Calculated properties

HISS predicts that the (11-20) surface plane of SiTi2 (No. 194) (8.8-Å-thick slab) has a theoretical VBM–CBM gap of 0.00 eV. DFT-HSE06 gives the (010) surface plane of Al3TaTi2 (No. 65) (5.9-Å-thick slab) a theoretical VBM–CBM gap of 0.00 eV. HSE12s predicts that the (110) surface plane of AgHS (No. 40) (6.5-Å-thick slab) has a theoretical VBM–CBM gap of 3.22 eV. DFT-HSE06 predicts that CrIn2Se4 (No. 74) has a theoretical VBM–CBM gap of 0.00 eV. DFT-r2SCAN gives the (11-20) surface of MgHg3Te4 (R3m) (6.9 Å film) a theoretical VBM–CBM gap of 1.32 eV. HSEsol predicts that the (001) surface plane of CsGaHg2Te4 (No. 23) (14.1-Å-thick slab) has a theoretical VBM–CBM gap of 2.17 eV. r2SCAN+SOC gives the (10-10) surface plane of HfMoSi (No. 189) (18.2-Å-thick slab) a theoretical VBM–CBM gap of 0.00 eV. DFT-HSE06 predicts that Al3As7Ga5Sb (No. 6) has a theoretical VBM–CBM gap of 1.12 eV. HISS predicts that La2IrAg (R-3m) has a theoretical VBM–CBM gap of 0.00 eV. rVV10 predicts that a nanosheet of Co2PdSe12Ta4 (No. 12) (1-layer) has a theoretical VBM–CBM gap of 0.00 eV. DFT-HSE06 gives Ge2MnPdSr (No. 119) a theoretical VBM–CBM gap of 0.00 eV. r2SCAN+SOC predicts that the (001) surface of Ta4NbC5 (I4/m) (6.7 Å film) has a theoretical VBM–CBM gap of 0.00 eV. DFT-HSE06 gives the (100) surface plane of Ga2IrLaPd (No. 129) (8.5-Å-thick slab) a theoretical VBM–CBM gap of 0.00 eV. DFT-HSE06 gives Cd3S3TeZn (No. 6) a theoretical VBM–CBM gap of 1.83 eV. rMS-RPBEl gives Cu2SiTe4Zn (No. 1) a theoretical VBM–CBM gap of 0.33 eV. In experiments on Cu2SiTe4Zn (tetragonal, I-42m), the band gap is 1.47 eV. DFT-HSE06 gives the (110) surface plane of vanadium mononitride (VN) (No. 109) (4.7-Å-thick slab) a theoretical VBM–CBM gap of 0.81 eV. When bulk VN (NaCl type, Fm-3m) is measured, the band gap is 0 eV (a metal, no gap).